* Sr3In4Ga2 (space group C2/m): optB88-vdW (remark: doubtful: it includes the strain energy of another functional's geometry) formation energy -0.46 eV/atom
* CaMg3Cu3 (space group P63/m, hexagonal): HSE06 (remark: doubtful: it includes the strain energy of another functional's geometry) formation energy -0.06 eV/atom
* Au7Cd3 (space group C2/m, monoclinic): r2SCAN formation energy -0.16 eV/atom
* PtSn4 (space group P4/nbm, tetragonal): PET-OMAD-S (machine-learned potential) formation energy -0.34 eV/atom
* Zr5Te6 (space group P-3m1, trigonal): PET-MAD-S 1.6 (machine-learned potential) formation energy -1.07 eV/atom
* Ta2CoNi5Al4 (space group I4/mmm, tetragonal): N12 formation energy -0.53 eV/atom
* TaTe4 (space group P4/mcc): PET-OMAD-S (machine-learned potential) formation energy -0.26 eV/atom
* Ba3Sb2P (space group P-62m, hexagonal): SCAN formation energy -1.16 eV/atom
* HgIn2PbI2Cl2 (space group Cm, monoclinic): LAK (remark: doubtful: it includes the strain energy of another functional's geometry) formation energy -0.94 eV/atom
* Sr4HgPb2 (space group R-3m, rhombohedral): PBEsol formation energy -0.59 eV/atom
* Ca2AlSi (space group Amm2): LDA formation energy -0.44 eV/atom
* Cs2BaI4 (space group C2/m, monoclinic): PBEsol formation energy -1.83 eV/atom
* hafnium triselenide (space group P21/m, monoclinic): rev-vdW-DF2 formation energy -1.06 eV/atom
* Fe3Co2Pt (space group P-3m1): r2SCAN formation energy -0.20 eV/atom
* Mg2NbPd3 (space group P4/mmm, tetragonal): PBEsol formation energy -0.56 eV/atom
* RbLi2F3 (space group I4/mmm, tetragonal): MS-B86bl (remark: doubtful: it includes the strain energy of another functional's geometry) formation energy -2.71 eV/atom